First-principles data

According to PET-OMat-S (machine-learned potential), Cd_{Ga} (site 2 of 3) in Ga6SbAs5 (P31m) (1-in-18 replacement) has a substitution energy of 0.58 eV.
According to MVS, As_{Al} (3-fold site) in nickel trialuminide (Pnma) (1-in-24 replacement) has a density of states within about 0.4 eV of the Fermi level of 0.242 states/eV per atom.
According to DFT-PBEsol, Li8TeS3 (Pm-3m) has a hole mass (harmonic mean over directions) of 0.602 m_e, a shear modulus (Hill average) of 28.21 GPa, a Young's modulus (Hill average) of 67.49 GPa, a highest zone-centre vibration of the computed cell of 510.1 cm⁻¹, an energy of mixing from Li2S and Li2Te in the Fm-3m structure of 35.68 meV/atom and a Poisson's ratio (Hill average) of 0.196.
According to r2SCAN+D4, BaMgO2(100) (P4/nmm) (5.9 Å thick film) has a surface energy of 1.13 J/m².
According to DFT-HSE06, Ru_{Fe} in Fe2PtNiN (P4/mmm) (1-in-12 replacement) has a net spin moment of the cell of 38.15 μB and a largest spin moment on one atom of 3.322 μB.
At the DFT-PBEsol level, Zn substituting for In in La6In2C (Fm-3m) (1 in 8) shows a substitution energy of 1.24 eV.
At the DFT-HSE06 level, a neutral Ru vacancy in RuIn2 (P4/mmm) (24-atom cell, In-rich) (remark: doubtful: it includes the strain energy of another functional's geometry) shows a formation energy of 0.03 eV.
According to DFT-r2SCAN, Pd5Sn(110) (Cmme) (6.8 Å thick film) has a work function of 4.97 eV.
At the rev-vdW-DF2 level, a sheet of GaSe (C2/m) (1 layer) shows an electron affinity of 3.95 eV. In the lab, GaSe (phase not stated) shows an electron affinity of 3.35 eV.
According to DFT-HSE06, the (100) surface of MgPb4Se5 (C2/m) (18.3 Å film) has a calculated smallest direct gap of 1.544 eV.
According to SG4, Sc2LiAgHf2Se8 (Imm2) has a hole mass (harmonic mean over directions) of 0.306 m_e and an energy of mixing from ScLiHfSe4 and ScAgHfSe4 in the Imma structure of 0.587 meV/atom.
At the DFT-r2SCAN level, the (010) surface of V7Ru5 (Cmmm) (6.3 Å film) shows a density of states within about 0.2 eV of the Fermi level of 0.938 states/eV per atom.